Computed values

1. HfV3O9 (C2): r²SCAN+U formation energy -2.67 eV/atom
2. Lu2Ni2Al (Immm): r²SCAN crystal density 9.39 g/cm³, formation energy with respect to competing phases -14 meV atom⁻¹, cohesive energy Ec 4.89 eV/atom, density of states at the Fermi energy 0.53 per eV per atom
3. Cs3Te22 (I4/m), (100)-oriented surface: r²SCAN E_surf 0.11 J/m^2
4. rocksalt protactinium mononitride, along: 1 0 0: PBEsol ideal tensile strength 30.2 GPa, elongation at peak tensile stress 14 %
5. Ti2Mn3Ge (P63/mmc), (11-20)-oriented surface: r²SCAN E_surf 1.71 J/m^2
6. BaCaSi (Pnma): r²SCAN+rVV10 shear modulus G 21 GPa, modulus of elasticity 52 GPa
7. ZnBe3Te4 (I-42m): AFQMC on cohesion (with the RPA's size correction) AFQMC cohesive energy 3.208 eV/atom, proportion of the cohesion energy arising from correlation effects 36 %
8. Li2HgSnSe4 (I-42m): AFQMC on cohesion (with the RPA's size correction) AFQMC cohesive energy 3.014 eV/atom, proportion of the cohesion energy arising from correlation effects 41 %